Computed values

| Compound | Space group | Case | Functional | Remark | Energy relative to the most stable step site [eV] |
|---|---|---|---|---|---|
| molybdenum | Im-3m, No. 229 | S atom adsorption on the (110) surface, S adsorbed at the step and coordinated to 2 Mo at its edge and 1 Mo at its base, on unreconstructed stepped (5 4 -1) with 11.5 Å terraces and steps parallel to [1-11], one S every 8.1 Å along the step | PBEsol | not checked against measurements; on a coarse k-mesh; may be a saddle | 0.17 |
| Ir | Fm-3m | adsorbed atomic O on the (111) surface, unreconstructed, with the B step (close-packed, with a triangular microfacet), on the vicinal (332) surface with terraces 12.5 Å wide, one O per 8.1 Å of step, with O at the step, in an hcp hollow, bonded to 2 Ir of the terrace and 1 Ir of the step's edge | PBEsol | not checked against measurements; on a coarse k-mesh; may be a saddle | 0.77 |